First-principles data

When a free-standing (010) slab of polar orthorhombic (Pca21) ZrO₂ with 5 cation layers (polar c axis, bare surfaces) is calculated with LDA on r2SCAN+rVV10 geometries (remark: not checked against measurements), the parent-crystal ΔE vs. bulk monoclinic (P21/c) is 40.1 meV per cation. When an isolated Ne⁰–Kr⁰ atom pair (zero of energy at infinitely separated atoms, lowest electronic state obtained) is calculated with scalar-relativistic LDA (remark: the same calculation in r2SCAN missed its lab check on noble gases' repulsion below 80 eV), the energy relative to the separated atoms at R = 0.15 Å is 11856.5 eV, the energy relative to the separated atoms at R = 0.2 Å is 6932.0 eV, the energy relative to the separated atoms at R = 0.25 Å is 4392.2 eV, the energy relative to the separated atoms at R = 0.3 Å is 2885.7 eV, the energy relative to the separated atoms at R = 0.35 Å is 1963.1 eV and the energy relative to the separated atoms at R = 0.4 Å is 1381.3 eV. When the aqueous cleavage of the Si-C bond of Si(OH)3-CH2Cl (a cluster model of a low-k film, as made or after a plasma) by F⁻ (3 additional explicit water molecules, 1 M etchant, associative mechanism) is calculated with B3LYP-D4/C-PCM (remark: this method missed its lab check), the free energy rise between the two structures that determine the ωB97M-V barrier (25 °C) is 143.8 kJ mol⁻¹. When HCl adsorbed on a β-Si₃N₄(0001) surface terminated with 6.0 NH₂ nm⁻² and 6.0 NH nm⁻² (coverage 0.67 per nm², reacted: split into Cl (unbound) and H (on N), 1 Cl-H bond opened) is calculated with HSE06-D3//r2SCAN+rVV10 (remark: not checked against measurements; other products may be lower), the energy of reactive adsorption from the gas phase, negative for exothermic adsorption is -1.08 eV. When the Σ3 (11-1)/(-1-15)[1-10] asymmetric tilt grain boundary in CsCl-type IrAl is calculated with PBEsol (remark: not checked against measurements), the grain boundary formation energy is 0.829 J/m^2. We ran B2GP-PLYP-D3(BJ)//ωB97X-D3(BJ) on the gas-phase dissociation SnCl2(SMe2) → SnCl(SMe2) + Cl (remark: not checked against measurements) and found that its bond dissociation energy D_0 is 4.02 eV. When Mo(N(CH3)2)4 adsorbed on Mo/Si-terminated tetragonal MoSi2(110) is calculated with optB88-vdW//rev-vdW-DF2 (remark: the same calculation in rev-vdW-DF2 missed its lab check on binding energies), the adsorption free energy in the harmonic approximation at 200 °C and 10 Pa is -2.12 eV, the adsorption free energy in the harmonic approximation at 300 °C and 10 Pa is -1.71 eV and the adsorption free energy in the harmonic approximation at 400 °C and 10 Pa is -1.31 eV. We ran LAK on r2SCAN geometries on an In atom (bonded to 5 O at 2.07 to 2.24 Å) in amorphous InGaZnO₄ with a low mass density of 5.24 g cm⁻³ (quenched sample no. 6, free of defects) (remark: such values missed their lab check, which had only other elements; a learned potential made the glass) and found that its ¹¹⁵In quadrupole coupling C_Q (eQV_zz/h) is 74 MHz. When gaseous ZrCp(NEtMe)3 is calculated with PBE0-D3(BJ), the molecular dipole moment is 0.32 D, the ε_HOMO is -5.57 eV, the theoretical H-L gap is 5.25 eV, the ZPVE is 1086.8 kJ mol⁻¹, the S°_298 is 679 J/(mol K) and the harmonic ν̃ of the most intense IR band is 2971 1/cm. When the BCl₃ adsorbate on W(110) is calculated with r2SCAN+rVV10//rev-vdW-DF2 (remark: the same calculation in rev-vdW-DF2 missed its lab check on binding energies), the adsorption free energy in the harmonic approximation at 200 °C and 10 Pa is -1.13 eV, the adsorption free energy in the harmonic approximation at 300 °C and 10 Pa is -0.87 eV and the adsorption free energy in the harmonic approximation at 400 °C and 10 Pa is -0.62 eV. When the aqueous In(OH)F(H₂O)-OIn(OH)₂(H₂O) + H₃PO₄ reaction (In–O cleavage, In₂O₃ cluster model) (3 additional explicit water molecules, 1 M etchant, pathway in which the metal first binds the incoming group) is calculated with ωB97M-V/SMD//B3LYP-D4 (remark: this method missed its lab check; includes the metal's uptake of water; the metal may hold too few waters; forms with a further bridge, which can be much lower, were left out), the ΔG(separated reactants → reactant complex) at 25 °C is -78.7 kJ mol⁻¹, the Gibbs free energy of the first transition state (In-O bond formation) relative to the separated reactants at 25 °C is -68.4 kJ mol⁻¹, the intermediate free energy referenced to the free reactants (bond not yet broken, entering group other than water bonded to the metal, 25 °C) is -117.7 kJ mol⁻¹, the Gibbs free energy of TS2 (In–O bond cleavage) relative to the separated reactants at 25 °C is -70.8 kJ mol⁻¹ and the ΔGPC relative to isolated reactants (T = 25 °C) is -77.6 kJ mol⁻¹. When CH3NCH2 adsorbed on Co(0001) is calculated with RPBE//rev-vdW-DF2 (remark: the same calculation in rev-vdW-DF2 missed its lab check), the adsorption energy ΔE_ads (exothermic negative) is -0.33 eV and the formation energy referenced to gas-phase CH₄, NH₃ and H₂ is 2.98 eV.